## triclinic Mo12TiIn11O48 (P1)
r2SCAN+U results
enthalpy of formation: -2.0 eV atom⁻¹